Calculated properties

Q: What does HSE06 give for LiAg2Si (lithium silver silicide) (Fm-3m, no. 225) (keeping the LiCu2Si lattice)?
A: The theoretical band gap is 0.00 eV.

Q: What does rMS-RPBEl give for TaPt2S3Se3 (P3m1) (-2.4% uniaxial strain along [1-100])?
A: The theoretical band gap is 0.00 eV.